Computed values

Within harmonic transition-state theory on rev-vdW-DF2, the reaction Mo(C6H6)* → Mo(cyclo[CCHCHCHCHCH])* + H* on Si-terminated Mo5Si3(110) (remark: this method missed its lab check on barriers) is found to have a log10(k1/s⁻¹), forward step, T = 200 °C of -3.3, a log10(k1/s⁻¹), forward step, T = 300 °C of -0.5, a log10(k1/s⁻¹), forward step, T = 400 °C of 1.4 and a log10 of the site-normalized backward rate constant in s⁻¹ at unit coverages, 300 °C of 4.9. the Ir(100) surface reaction Ir(acac)3* + O* → Ir(CH3C(O)CHC(CH2)O)(acac)2* + OH* (acac: acetylacetonate) was studied in harmonic transition-state theory on RPBE//rev-vdW-DF2 (remark: the barrier may be too low, as DFT didn't follow the whole path), where its log10 of the site-normalized forward rate constant in s⁻¹ at unit coverages, 200 °C equals 3.9, its log10 of the site-normalized forward rate constant in s⁻¹ at unit coverages, 300 °C equals 5.4, its log10 of the site-normalized forward rate constant in s⁻¹ at unit coverages, 400 °C equals 6.4 and its log10 of the site-normalized backward rate constant in s⁻¹ at unit coverages, 300 °C equals 4.0.